Computed values

BaRhSnGe2 (I4mm) was studied in r2SCAN, where its enthalpy of formation equals -0.6 eV atom⁻¹.

Within r²SCAN+D3(BJ)-ATM, CdZnSeTe (I212121) is found to have an enthalpy of formation of -0.6 eV atom⁻¹.

CdLa2SiO6 (R-3, rhombohedral) was studied in AM05, where its average volume per atom equals 12 Å³ per atom.

MgBePb2As4 (I-4) was studied in PBEsol (remark: without LO-TO splitting), where its highest-frequency Γ mode without LO–TO splitting equals 504 cm^-1.